Computed values

Calculations on ferroelectric t-PbZr<sub>0.5</sub>Ti<sub>0.5</sub>O<sub>3</sub>(001) (P4mm) between (001)-oriented vanadium plates with no voltage across them (17 cation planes thick, ending in (Zr,Ti)O2, ordered alloy, bcc V strained to fit the film, abrupt single-domain model, at the interface that the polarization points toward) with r2SCAN+rVV10 (remark: not checked against measurements; the electrode is strained by up to 5.3%) yield an areal density of contacts from the film's Zr to the electrode's V of 15.7 per nm², a shortest length of contacts from the film's Zr to the electrode's V of 2.79 Å and a mean length of contacts from the film's Zr to the electrode's V of 2.89 Å.